At the r2SCAN level, the (1 0 1) surface of tetragonal In₃HfSc₂ (space group P4/mmm) (12.2 Å thick film) shows a theoretical band gap of 0.00 eV.
According to r2SCAN, the (110) surface of HfTi4N5 (space group I4/mmm) (8.6 Å film) has a surface energy of 1.48 J/m2.
At the LDA level, cubic TcCaF₆ (space group Fm3̄m) shows a volume of 17.3 Å³/atom.
At the HSE06 level, V4CrMn (space group P4/mmm) (remark: doubtful: it includes the strain energy of another functional's geometry) shows a formation energy of 0.24 eV/atom.